Computed values

silicon (Si), fluorine–antimony complex (F<sub>i</sub>–Sb<sub>Si</sub>), total magnetic moment 0 μB for q = +2 and 1 μB for q = +1 by HSE06 hybrid DFT (remark: one charge is never the lowest (negative U); the pair isn't bound at some charges; such barriers missed their lab check, and real ones can be far lower) -> hole capture barrier E<sub>b</sub> (classical, CCD, initial charge state q = +1) 0.15 eV
amorphous Ga-Zn oxide (Ga:Zn = 1:2), Zn atom (bonded to 4 O at 1.86 to 2.12 Å), defect-free, quenched sample 6 by r²SCAN with semicore states (remark: such values missed their lab check; a learned potential made the glass) -> electric quadrupole interaction constant C_Q(⁶⁷Zn) -36.3 MHz
AlH(CH<sub>3</sub>)<sub>2</sub> on Al/Sc-terminated Al<sub>3</sub>Sc(111) with preadsorbed Cp (3.0 nm⁻²), simulation cell of 2.03 nm² in the surface plane by rev-vdW-DF2 (remark: this method missed its lab check on clean surfaces; the surface itself rearranges; may include a further rebuilding of the surface) -> binding energy to the surface (negative if bound) -1.28 eV
free-standing (010) slab of nonpolar orthorhombic (Pbcn) ZrO<sub>2</sub> with 6 cation layers, indices for (a, b, c) = (5.0, 5.6, 5.2) Å, 1 H<sub>2</sub>O(ads) per 26 Å² on each side by PBEsol on r²SCAN+rVV10 geometries (remark: not checked against measurements) -> relative energy of the parent bulk polymorph, referenced to bulk monoclinic P21/c 159.5 meV per cation
P outdiffusion at Rh(211) (stepped surface), P at 1.4 atoms/nm², initial state the most stable site 2.15–4.3 Å beneath the surface, final state the most stable surface site by BEEF-vdW on rescaled rev-vdW-DF2 geometries (remark: not checked against measurements; a host atom moved far off its site; metastable, as a structure with a displaced host atom lies lower; a lower route may have been missed; not the effective barrier, as the route passes a lower minimum that would trap the atom) -> energy of the saddle point relative to the starting site, without zero-point energy 0.52 eV
hydroxylated anatase-phase TiO<sub>2</sub> (001), terminal OH site density 4.7 per nm², reaction O-H* + O-Ti(OMe)3* → (O)2Ti(OMe)2* + MeOH (later ligand exchange; following O-H* + Ti(OMe)4 → O-Ti(OMe)3* + MeOH; the grafted Ti is bonded to one O and one OH of the surface), 1.28 nm² slab cell by r²SCAN+rVV10 (remark: not checked against measurements; may be largely strain) -> reaction energy, final state = products on the surface before desorption 0.63 eV
orthorhombic (Pca2_1) HfO<sub>2</sub>(001) ferroelectric capacitor with Mo(110) electrodes at zero bias, 8 cation planes thick, bcc Mo strained to fit the film, abrupt single-domain model, polarization counted from cubic fluorite, with 1 O added for each outermost cation at its top interface, polarized toward the top interface by RPBE on r²SCAN+rVV10 geometries (remark: not checked against measurements) -> change in electron barrier height at the top interface relative to the stoichiometric interface -0.45 eV
MoSi<sub>2</sub>(110) surface step MoCl<sub>5</sub>(a) → MoCl<sub>4</sub>(a) + Cl(a) (tetragonal phase, Mo/Si-terminated) by optB88-vdW//rev-vdW-DF2 (remark: the same calculation in rev-vdW-DF2 missed its lab check) -> reaction barrier measured from the adsorbed reactant 0.39 eV, energy of the activated complex relative to the reactant in the gas phase -5.34 eV
fluorinated (001) surface of monoclinic HfO<sub>2</sub> with a bridging F coverage of 7.6 nm⁻², surface Hf atom (bonded to 2 F and 3 O, and to 2 F of the adsorbate; 0.8 Å below the adsorbate-free surface's top heavy atom) beside reacted F2 (split into 2 × F (on Hf)), surface coverage 0.95 nm⁻² by PBEsol ΔSCF on r²SCAN+rVV10 geometries (remark: its lab check passed, but had no case like this; one of several forms of this termination; the surface is metastable, as it has a lower form; other products may be lower; less sure for a transition metal in a compound) -> Hf 4f7/2 CLS relative to the substrate component 0.73 eV
GaN (P63mc), Li on Ga's site at the perfect basal screw dislocation, Burgers vector 1/3⟨11-20⟩, line along ⟨11-20⟩, core structure: shuffle set, in the middle of a six-membered ring, one defect per 12.7 Å of line by HSE06 on r²SCAN geometries (remark: the same calculation in r2SCAN missed its lab check in Si) -> defect–dislocation binding energy for q = -2, positive for attraction 1.01 eV, defect–dislocation binding energy for q = 0, positive for attraction 1.81 eV, defect–dislocation binding energy for q = -1, positive for attraction 1.43 eV
gas-phase abstraction Rh(MeCp)(chd) + NH2 → Rh(cyclo[CH2CHCHCHCHCH])(MeCp) + NH3, chd: 1,3-cyclohexadiene by transition-state theory with Eckart tunneling on PW6B95-D3(BJ)//ωB97X-D3(BJ) (remark: not checked against measurements; overstated, as the saddle lies below the reactants) -> log₁₀[k<sub>∞</sub>(100 °C)/(cm³ molec⁻¹ s⁻¹)] -13.9, log₁₀[k<sub>∞</sub>(200 °C)/(cm³ molec⁻¹ s⁻¹)] -13.7, log₁₀[k<sub>∞</sub>(300 °C)/(cm³ molec⁻¹ s⁻¹)] -13.6, log₁₀[k<sub>∞</sub>(400 °C)/(cm³ molec⁻¹ s⁻¹)] -13.5
IrAl (#221), chromium-on-iridium substitution by r2SCAN meta-GGA (remark: not checked against measurements; the ideal crystal is unstable in this method) -> Cr impurity formation energy, referenced to bulk Cr and bulk Ir 1.60 eV
w-Al<sub>0.67</sub>Sc<sub>0.33</sub>N(0001) capacitor (Mo(110) electrodes, shorted, V = 0), 8 cation planes thick, ordered alloy with zigzag chains of the rarer cation, bcc Mo strained to fit the film, abrupt single-domain model, with Ru in place of the metal of the electrode's first plane at its top interface by RPBE on r²SCAN+rVV10 geometries (remark: not checked against measurements; an electrode reconstructed) -> interface-averaged electron Schottky barrier in the up-polarized state minus that in the down-polarized state -0.25 eV, E<sub>up</sub> − E<sub>down</sub> per unit area -0.74 J m⁻²
ruthenium (Ru) (#194), periodically ordered alloy containing 1 Hf_Ru per 16 Ru lattice sites, electrically neutral P-6m2 cell of Ru<sub>15</sub>Hf, tensile test along [0001], fully relaxed apart from the imposed strain by r2SCAN meta-GGA (remark: run without spin, though a magnetic state lies lower at the highest stress) -> ε<sub>trans</sub> (⊥ load, ⊥ [2-1-10]) at ε<sub>axial</sub> = +15% -2.8 %
amorphous gallium-zinc oxide (5:1 Ga:Zn), Ga atom (bonded to 5 O; 3.61 Å from the defect) at an O vacancy holding one H (charge -1; as H on metal; the missing O was bonded to 2 Ga and 2 Zn; nearest metals Zn at 1.6 Å, Ga at 1.8 Å, Ga at 2.1 Å, Zn at 2.2 Å and Ga at 3.2 Å) by LAK on r²SCAN geometries (remark: such values missed their lab check; a learned potential made the glass; metals trap two of the electrons) -> ⁷¹Ga C_Q 20.4 MHz
otherwise H-terminated Ge(001)-(2×1), reaction Ge2H6(g) → GeH3* + GeH3* (dissociative adsorption; GeH3 goes to the Ge atom and GeH3 to the P atom) at the two atoms of one dimer (bare Ge and bare P), 2.56 nm² slab cell by r²SCAN+rVV10 -> R(Ge-Ge) in the transition-state geometry, new bond 2.54 Å, d(Ge–P) at the TS (bond formed) 3.64 Å, d(Ge–Ge) at the TS (bond cleaved) 2.69 Å, lower bound on the size of the imaginary frequency along the reaction coordinate at the TS 90 1/cm
gas-phase oxidative addition Ru(CH3)Cp(CO) + CH4 → RuH(CH3)2Cp(CO) by PBE0-D3(BJ)//ωB97X-D3(BJ) (remark: the same calculation in ωB97M-V missed its lab check on activation energies; one step's saddle wasn't found in DFT) -> enthalpy change at 298 K from the separated reactants to the singlet activated complex of step 2 of 2 5.1 kJ/mol
ceria (CeO<sub>2</sub>) (#225), gadolinium-on-cerium substitution by DD-RSH-CAM (remark: a further charge may be stable; this method missed its lab check) -> q<sub>max</sub> (stable charge states) 3 e, lowest stable defect charge state -1 e
amorphous SiO<sub>2</sub> with a monoclinic HfO<sub>2</sub>(001) overlayer, O vacancy (charge -2; 5.9 Å into the monoclinic HfO2 from the interface; nearest its centre are Hf at 1.8 Å, Hf at 1.9 Å and Hf at 2.0 Å) in a stack by PBEsol on HSE06 geometries (remark: atoms' shifts narrowly missed their lab check; one small model of the interface) -> initial-state O 1s XPS shift produced by the defect at a single atomic site 3.6 Å from its center -0.40 eV, initial-state Hf 4f core-level shift (CLS) in binding energy due to the defect for a single atom at 3.6 Å from its centre (lower in value of 2 inequivalent sites there) -0.65 eV, initial-state ΔBE(Hf 4f) due to the defect (single atom, higher ΔBE of 2 site types 3.6 Å from defect center) -0.24 eV
intergranular diffusion of S along the Σ9 (221)[1-10] symmetric tilt boundary in fcc Ir by RPBE (remark: the same calculation in r2SCAN missed its lab check) -> energy of substitutional S above the most favourable S configuration there 0.00 eV, excess energy of the S_Ir–V_Ir defect complex over the most favorable S state there 0.53 eV, energy of the S interstitial/interstitialcy relative to the lowest-energy S configuration there 0.17 eV
zinc oxide (ZnO), iridium-on-zinc substitution, charge +2, spin 1/2, about Cs symmetry, nucleus: O with 1 Ir at 1.92 Å and 3 Zn at 2.03 to 2.11 Å, 1.92 Å from the atom with the most spin by r²SCAN on HSE06 geometries (remark: sensitive to the k-mesh; in a test radical the isotropic part was over 25% off the all-electron value) -> a<sub>iso</sub>(¹⁷O) -25.2 MHz, A<sub>dip</sub>(¹⁷O) (A∥ = A<sub>iso</sub> + 2A_dip) -16.0 MHz
SiH<sub>3</sub>CH<sub>3</sub>(a) → SiH<sub>2</sub>CH<sub>3</sub>(a) + H(a) on Si-terminated TaSi<sub>2</sub>(10-12) predosed to a coverage of 9.2 Cl atoms/nm², simulation cell of 1.53 nm² in the surface plane by r²SCAN+rVV10//rev-vdW-DF2 (remark: the same calculation in rev-vdW-DF2 missed its lab check on clean surfaces' barriers; the layer has a lower arrangement that the search missed; the surface itself rearranges; the layer rearranges into a higher form than its reference, and a lower one may exist; may include a further rebuilding of the surface; the layer is metastable) -> energy of the activated complex relative to the reactant in the gas phase 0.75 eV, transition-state energy relative to that on the clean surface, both referenced to the gas phase 1.59 eV
HZO (HfZrO<sub>4</sub>) (#7), carbon-on-oxygen substitution, at an O site coordinated by 2 Hf and 2 Zr (mean distance 2.19 Å), magnetic moment 1 μB in charge state -1 and 0 μB in charge state -2 by r2SCAN meta-GGA (remark: one charge is never the lowest (negative U); this method missed its lab check) -> E(-1/-2) - E<sub>VBM</sub> 2.22 eV, E<sub>CBM</sub> - E(-1/-2) 2.25 eV
cluster of 2 Sn atoms on a 4H-SiC(0001) surface whose top-layer Si atoms are each terminated by a single H, lowest-energy isomer identified, without surface reaction by GGA-PBEsol (remark: the same calculation in r2SCAN+rVV10 missed its lab check) -> energy gain per atom on clustering of isolated adatoms (positive if clustering is favourable) 1.02 eV, adatom detachment energy (one atom, final state an isolated adatom) 2.05 eV